Simulation summary

formula	symmetry	case	theory	remark	result
AlCr2C MAX phase	P63/mmc	pressure: 3 GPa	GGA-PBEsol	-	density of states within about 0.2 eV of the Fermi level 0.790 states/eV per atom
Sb	Fm-3m	-	LDA (VWN)	-	density of states within about 0.2 eV of the Fermi level 0.724 states/eV per atom; mean Fermi velocity 13.23 10⁵ m/s
ZrHfGeN	R3m	on the lattice of ZrHfSiN	RPBE	-	density of states within about 0.2 eV of the Fermi level 0.400 states/eV per atom; mean Fermi velocity 6.208 10⁵ m/s
L10 CuAu	P4/mmm	-	PBEsol+D3(BJ)	-	density of states within about 0.2 eV of the Fermi level 0.281 states/eV per atom
B1 SiC	-	-	MS2	-	density of states within about 0.2 eV of the Fermi level 0.120 states/eV per atom
FeNiB	Fmmm	-	GGA-PBEsol	-	density of states within about 0.2 eV of the Fermi level 0.800 states/eV per atom; spin polarisation near the Fermi level -11.14 %; largest spin moment on one atom 1.671 μB
HfSrP6	Cm	-	GGA-PBE	-	density of states within about 0.2 eV of the Fermi level 0.284 states/eV per atom
NbSSe	-	2D slab, -1.5% in-plane uniaxial strain perpendicular to the shortest lattice vector	GFN1-xTB (tight binding)	-	density of states within about 0.2 eV of the Fermi level 1.524 states/eV per atom; energy relative to the unstrained cell 0.789 meV/atom; uniaxial stress, positive in tension -0.574 N/m
AlBiY2O6	Fm-3m	pressure: 20 GPa	PBE+U	-	density of states within about 0.2 eV of the Fermi level 0.172 states/eV per atom
IrMoGe2	P21	biaxially strained by -0.8% in the (001) plane	GGA-PBEsol	-	density of states within about 0.2 eV of the Fermi level 0.641 states/eV per atom; energy relative to the unstrained cell 1.026 meV/atom; mean in-plane stress, positive in tension -1.383 GPa
Ni2H	R-3m	-	GGA-PBE	-	density of states within about 0.2 eV of the Fermi level 1.167 states/eV per atom; mean Fermi velocity 2.146 10⁵ m/s; spin polarisation near the Fermi level -53.41 %; largest spin moment on one atom 0.215 μB
Sr2RhO4	I4/mmm	at 9 GPa	DFT-LDA	-	density of states within about 0.2 eV of the Fermi level 0.630 states/eV per atom; largest spin moment on one atom 0.000 μB
SnCu2Ag	P-6m2	-	GGA-PBEsol	-	density of states within about 0.2 eV of the Fermi level 0.409 states/eV per atom; mean Fermi velocity 9.547 10⁵ m/s
Ni3Sb	P63/mmc	+0.5% biaxial strain in the (0001) plane	PBEsol+SOC	-	density of states within about 0.2 eV of the Fermi level 0.793 states/eV per atom
CsCl-type PdMg	Pm-3m	-	r²SCAN	-	density of states within about 0.2 eV of the Fermi level 0.414 states/eV per atom; mean Fermi velocity 6.728 10⁵ m/s
SrLaFe2O6	P4/mmm	-	optB88-vdW	-	density of states within about 0.2 eV of the Fermi level 0.310 states/eV per atom; spin polarisation near the Fermi level -49.44 %; largest spin moment on one atom 2.691 μB
SnTi2	P63/mmc	biaxially strained by +1% in the (0001) plane	GGA-PBE	doubtful	density of states within about 0.2 eV of the Fermi level 0.619 states/eV per atom
D022 Al3V	-	-	r²SCAN+rVV10	-	density of states within about 0.2 eV of the Fermi level 0.213 states/eV per atom; mean Fermi velocity 2.038 10⁵ m/s
PdFeZn2	P4/mmm	on the lattice of PdPtZn2	rVV10	-	density of states within about 0.2 eV of the Fermi level 0.767 states/eV per atom; mean Fermi velocity 3.302 10⁵ m/s; spin polarisation near the Fermi level -45.39 %; largest spin moment on one atom 2.489 μB
RuZrSr2O6	P4/mmm	-	GGA-PBEsol	-	density of states within about 0.2 eV of the Fermi level 0.309 states/eV per atom; spin polarisation near the Fermi level -28.85 %; largest spin moment on one atom 1.356 μB
AlGa3N3P	P3m1	biaxially strained by +1.5% in the (0001) plane	r²SCAN+D3(BJ)	-	density of states within about 0.2 eV of the Fermi level 0.052 states/eV per atom
AgAl	Cmmm	using the IrAg cell parameters	revPBE	-	density of states within about 0.2 eV of the Fermi level 0.302 states/eV per atom; mean Fermi velocity 10.66 10⁵ m/s
MnHg	Pm-3m	on the lattice of MnPd	r²SCAN	-	density of states within about 0.2 eV of the Fermi level 0.599 states/eV per atom; mean Fermi velocity 5.547 10⁵ m/s; spin polarisation near the Fermi level -56.80 %; largest spin moment on one atom 3.824 μB
Bi2SbGaTe6	Cm	(100)-plane biaxial strain: +1.5%, cell clamped out of plane	DFT-LDA	doubtful	density of states within about 0.2 eV of the Fermi level 0.111 states/eV per atom
TiBiFe2O6	R3	-1.5% uniaxial strain along [11-20]	GGA-PBE	doubtful: the cells may differ in a second way, such as a distortion that only some of them made, so their differences needn't come from the stated change	density of states within about 0.2 eV of the Fermi level 0.586 states/eV per atom; spin polarisation near the Fermi level -3.00 %; largest spin moment on one atom 3.428 μB; energy relative to the unstrained cell -1.688 meV/atom; uniaxial stress, positive in tension -1.825 GPa
Ru6NbTa	P4/mmm	-	DFT-LDA	-	density of states within about 0.2 eV of the Fermi level 1.161 states/eV per atom
Al2CuRh	P4/mmm	-	r²SCAN	-	density of states within about 0.2 eV of the Fermi level 0.279 states/eV per atom; mean Fermi velocity 7.402 10⁵ m/s
Pt4SiGe3	Pm	(001)-plane biaxial strain: +3%, cell clamped out of plane	LAK	-	density of states within about 0.2 eV of the Fermi level 0.248 states/eV per atom
MnAgK2F6	Fm-3m	-	GGA-PBE	-	density of states within about 0.2 eV of the Fermi level 0.204 states/eV per atom; spin polarisation near the Fermi level 100 %; largest spin moment on one atom 3.701 μB
Zr4HfN5	C2/m	using the HfTi4N5 cell parameters	GGA-PBEsol	-	density of states within about 0.2 eV of the Fermi level 0.263 states/eV per atom
SmMn2Si2	I4/mmm	-	GGA-PBEsol	-	density of states within about 0.2 eV of the Fermi level 2.048 states/eV per atom; spin polarisation near the Fermi level 61.09 %; largest spin moment on one atom 5.367 μB
ZrTi2VN4	P2/m	biaxially strained by -1% in the (010) plane	GGA-PBEsol	-	density of states within about 0.2 eV of the Fermi level 0.454 states/eV per atom; spin polarisation near the Fermi level 1.75 %; largest spin moment on one atom 0.590 μB; energy relative to the unstrained cell 3.702 meV/atom; mean in-plane stress, positive in tension -5.809 GPa